First-principles data

rev-vdW-DF2 run on reaction W((CH3)3CN)2(N(CH3)2)2* + H* → W((CH3)3CN)2(N(CH3)2)* + HN(CH3)2* on W(110) finished: transition-state W–N bond length for the bond being broken = 3.23 angstrom, d_TS(N-H), forming bond = 1.33 angstrom, imaginary frequency of the transition state (magnitude, rigid slab) = 1085 cm^-1, transition-state net Bader charge of the adsorbate = -1.20 e, ΔZPE‡ (forward) = -0.04 eV